According to PBE+U, SrLuFe4O7 (space group Cc) has a lattice constant a of 6.233 Å, a lattice constant b of 10.95 Å, a lattice constant c of 10.44 Å and a β of the conventional cell of 90.40 °.
At the DFT-PBE level, Sc4InAl2N7 (space group R3m) shows a lattice constant a of 3.144 Å, a lattice constant c of 53.37 Å, a density of 4.869 g/cm³, a mean distance to the nearest neighbour of 2.195 Å, a shortest distance from N to its first shell of neighbours of 2.139 Å and a longest distance from N to its first shell of neighbours of 2.301 Å.